Simulation summary

According to RPBE//r2SCAN+rVV10, the etch step (*Si)2(*SiCl)SiCl → (*Si)2SiCl2 + *Si (Cl moving from its neighbour; once the site has reacted with 1 Cl2) on adsorbate-free Si(100)-p(2×2), buckled dimers (1.18 nm² slab cell) (remark: r2SCAN+rVV10 missed its lab check on barriers) has an activation barrier of 1.83 eV.
At the HSE06-D3(BJ)//r2SCAN+rVV10 level, the reaction O-H* + GaMe3 → O-GaMe2* + CH4 (first ligand exchange) on α-cristobalite SiO$_2$(101) with single silanols (one OH per surface Si) at 4.9 per nm² (in-plane supercell area 1.63 nm²) (remark: r2SCAN+rVV10 missed its lab check on barriers) shows an activation barrier (from the adsorbed state) of 0.78 eV, a transition-state energy (relative to the separated reactants) of -0.05 eV, a reverse barrier (from the adsorbed products) of 1.58 eV and an overall barrier (largest rise from any state to a later one, desorption included) of 0.78 eV.